Ta2Nb3P5 (R-3m) by r2SCAN meta-GGA => N(E) within ~0.2 eV of E_F 0.629 states/eV per atom
CaZrPd2Pb (Cmmm), at 2 GPa by rSCAN => N(E) within ~0.2 eV of E_F 0.476 states/eV per atom
Ag1 Ge1 Ni2 (Fm-3m, no. 225) by DFT (PBEsol) => N(E) within ~0.2 eV of E_F 0.578 states/eV per atom, avg. Fermi velocity v_F 5.679 10⁵ m/s, Hill shear modulus 10.24 GPa, aggregate Young's modulus Y (VRH) 30.12 GPa, C11 180.7 GPa, C12 171.5 GPa
BaReO3 (P63mc), on the lattice of SrReO3 by vdW-DF-C09 => N(E) within ~0.2 eV of E_F 0.424 states/eV per atom
Ba1 Mg1 O4 V1 (I4mm, no. 107) by DFT-LDA => N(E) within ~0.2 eV of E_F 0.482 states/eV per atom, spin polarization P close to the Fermi level 74.00 %, maximum atom-resolved spin moment 0.458 μ_B
C1 Hf1 Si1 W1 (R3m, no. 160), +2% strain along [1-100], no Poisson relaxation by WC => N(E) within ~0.2 eV of E_F 0.369 states/eV per atom, avg. Fermi velocity v_F 3.834 10⁵ m/s
ZrHf3Si4 (Pmmm) by DFT (PBEsol) => N(E) within ~0.2 eV of E_F 0.440 states/eV per atom
Mo2N (P63/mmc) by LDA (VWN) => N(E) within ~0.2 eV of E_F 0.825 states/eV per atom
InB2As3 (P3m1) by r2SCAN meta-GGA => N(E) within ~0.2 eV of E_F 0.275 states/eV per atom, C11 174.0 GPa, C12 50.64 GPa, C13 10.67 GPa, C33 50.83 GPa, C44 -4.34 GPa
Ba1 P2 Ru2 (I4/mmm, no. 139) by DFT (PBE) => N(E) within ~0.2 eV of E_F 0.339 states/eV per atom, Drude plasma energy ħω_p averaged over directions 3.215 eV, ab-plane unscreened plasma frequency 3.486 eV, Drude plasma frequency for light polarized along c 2.589 eV, directionally averaged resistivity–mean free path product 23.88 10⁻¹⁶ Ω m², in-plane ρλ product 21.12 10⁻¹⁶ Ω m²
Pt6GaSb (P4/mmm) by r2SCAN meta-GGA => N(E) within ~0.2 eV of E_F 0.377 states/eV per atom
Mo2NbCN2 (Pm), -3.6% biaxial strain in the (001) plane by DFT (PBEsol) => N(E) within ~0.2 eV of E_F 0.360 states/eV per atom, E_strained − E_unstrained 39.42 meV atom⁻¹, average in-plane normal stress (+ tensile, − compressive) -16.37 GPa
RhCo4Ni (P3m1), at 6 GPa by DFT (PBEsol) => N(E) within ~0.2 eV of E_F 1.267 states/eV per atom, spin polarization P close to the Fermi level -41.43 %, maximum atom-resolved spin moment 1.666 μ_B
Si4 Ta3 Zr1 (Pmm2, no. 25) by DFT (PBE) => N(E) within ~0.2 eV of E_F 0.446 states/eV per atom
ordered IrGe0.5Si0.5 (P21, no. 4) by DFT (PBE) (remark: doubtful) => N(E) within ~0.2 eV of E_F 0.117 states/eV per atom
Ag6AlBi (Pmm2), +1.5% uniaxial strain along [010], other dimensions held by revPBE => N(E) within ~0.2 eV of E_F 0.288 states/eV per atom
Bi1 Sb1 Se4 Sn1 (R3m, no. 160) by r2SCAN meta-GGA => N(E) within ~0.2 eV of E_F 0.363 states/eV per atom
Ag2 Cd1 Pb1 (F-43m, no. 216) by DFT (PBE) => N(E) within ~0.2 eV of E_F 0.352 states/eV per atom, avg. Fermi velocity v_F 10.81 10⁵ m/s
As1 Ca1 P1 Ru2 (I4mm, no. 107), cell parameters taken from CaFe2PAs by DFT-LDA => N(E) within ~0.2 eV of E_F 0.431 states/eV per atom
ordered Zr0.5Ti0.5TaSi2 (Pmmm, no. 47), external pressure of 1.5 GPa by DFT (PBEsol) => N(E) within ~0.2 eV of E_F 0.485 states/eV per atom
Mo1 O2 Se1 (P4/mmm, no. 123), external pressure of 15 GPa by DFT (PBE) (remark: doubtful) => N(E) within ~0.2 eV of E_F 0.150 states/eV per atom, avg. Fermi velocity v_F 4.818 10⁵ m/s
NaCl-type indium monotelluride by revPBE => N(E) within ~0.2 eV of E_F 0.431 states/eV per atom
Al1 Zr1 (P4/mmm, no. 123), uniaxial [001] strain of -1.6% by revTPSS => N(E) within ~0.2 eV of E_F 0.746 states/eV per atom, avg. Fermi velocity v_F 4.860 10⁵ m/s, E_strained − E_unstrained 1.693 meV atom⁻¹, applied uniaxial stress (σ > 0 for tension) -1.889 GPa
Al1 Hf2 Zr1 (Pmm2, no. 25), (010) biaxial strain, ε = +1.6% by DFT (PBE) => N(E) within ~0.2 eV of E_F 0.893 states/eV per atom, avg. Fermi velocity v_F 2.685 10⁵ m/s, E_strained − E_unstrained 5.071 meV atom⁻¹, average in-plane normal stress (+ tensile, − compressive) 2.429 GPa